Computed values

Within r2SCAN meta-GGA, Si₆CSn₄Ge in P1, triclinic ((010) plane strained biaxially by -1.5%) is found to have an energy difference ΔE with respect to the unstrained lattice of 5.531 meV atom⁻¹ and an average of the two in-plane principal stresses (tension taken as positive) of -2.679 GPa.
HfNbF6 in Fm-3m (+1% biaxial strain in the (111) plane) was studied in CHGNet 0.3.0 (machine-learned potential), where its energy difference ΔE with respect to the unstrained lattice equals 0.203 meV atom⁻¹ and its average of the two in-plane principal stresses (tension taken as positive) equals 0.091 GPa.
ordered In₀.₆Ga₀.₄As in C2, monoclinic (+2.4% biaxial (100) strain at constant perpendicular cell length) was studied in DFT (PBEsol), where its energy difference ΔE with respect to the unstrained lattice equals 11.66 meV atom⁻¹ and its average of the two in-plane principal stresses (tension taken as positive) equals 3.024 GPa.
ordered Mg₀.₂Cd₀.₄Hg₀.₄Te in Imm2, orthorhombic (+4.5% biaxial (001) strain at constant perpendicular cell length) was studied in DFT (PBEsol), where its energy difference ΔE with respect to the unstrained lattice equals 32.99 meV atom⁻¹ and its average of the two in-plane principal stresses (tension taken as positive) equals 3.175 GPa.
MoAs₂ in C2/m, monoclinic (+2% biaxial (010) strain at constant perpendicular cell length) was studied in PET-MAD-S 1.6 (machine-learned potential), where its energy difference ΔE with respect to the unstrained lattice equals 13.21 meV atom⁻¹ and its average of the two in-plane principal stresses (tension taken as positive) equals 5.826 GPa.
Rh2O3(II)-type In₂O₃ (shear strain of +2.4% between the [001] and [010] directions) was studied in PET-OMAD-S (machine-learned potential), where its energy difference ΔE with respect to the unstrained lattice equals 1.284 meV atom⁻¹ and its shear stress σs equals 1.396 GPa.
Within PET-OMat-S (machine-learned potential), TaRh5 in Cmmm (+1% biaxial strain in the (010) plane, other dimensions held) is found to have an energy difference ΔE with respect to the unstrained lattice of 4.844 meV atom⁻¹ and an average of the two in-plane principal stresses (tension taken as positive) of 5.167 GPa.
Within r2SCAN+rVV10, C₁₀H₁₀O₂S₂ in C2/c, monoclinic (+1.5% biaxial (010) strain at constant perpendicular cell length) is found to have an energy difference ΔE with respect to the unstrained lattice of 0.567 meV atom⁻¹ and an average of the two in-plane principal stresses (tension taken as positive) of 0.531 GPa.
Within rigid-ion Morse (force field), ZrGeO4 in I41/a (-1.5% biaxial strain in the (001) plane) is found to have an energy difference ΔE with respect to the unstrained lattice of 9.327 meV atom⁻¹ and an average of the two in-plane principal stresses (tension taken as positive) of -9.695 GPa.
Within DFT (PBEsol), Cd₃CaO₄ in Cmmm, orthorhombic ((001) plane strained biaxially by +1%) is found to have an energy difference ΔE with respect to the unstrained lattice of 1.582 meV atom⁻¹ and an average of the two in-plane principal stresses (tension taken as positive) of 2.092 GPa.
Zr2MoGe2 in P4/mbm (+1% biaxial strain in the (100) plane) was studied in DFT (PBEsol), where its energy difference ΔE with respect to the unstrained lattice equals 2.387 meV atom⁻¹ and its average of the two in-plane principal stresses (tension taken as positive) equals 2.248 GPa.
Within vdW-DF2, Cu2CdSnTe4 in I-42m (+3% uniaxial strain along [110]) is found to have an energy difference ΔE with respect to the unstrained lattice of 3.603 meV atom⁻¹ and a longitudinal stress in uniaxial tension (+) or compression (−) of 1.118 GPa.
Within DFT (PBEsol), quartz-type GeO₂ (+1.5% strain along [1-100], no Poisson relaxation) is found to have an energy difference ΔE with respect to the unstrained lattice of 0.245 meV atom⁻¹ and a longitudinal stress in uniaxial tension (+) or compression (−) of 0.814 GPa.
Within GFN1-xTB (tight binding), AlGa₄NP₄ in R3m, rhombohedral ((0001) plane strained biaxially by -1.5%) is found to have an energy difference ΔE with respect to the unstrained lattice of 4.649 meV atom⁻¹ and an average of the two in-plane principal stresses (tension taken as positive) of -2.503 GPa.
SrCu₂Se₄ in I4₁/a, tetragonal ((001) plane strained biaxially by +3.6%) was studied in PET-OMat-S (machine-learned potential), where its energy difference ΔE with respect to the unstrained lattice equals 17.09 meV atom⁻¹ and its average of the two in-plane principal stresses (tension taken as positive) equals 2.822 GPa.
MgZnO2 in P3m1 (-1.5% uniaxial strain along [11-20]) was studied in r2SCAN meta-GGA, where its energy difference ΔE with respect to the unstrained lattice equals 1.085 meV atom⁻¹ and its longitudinal stress in uniaxial tension (+) or compression (−) equals -1.893 GPa.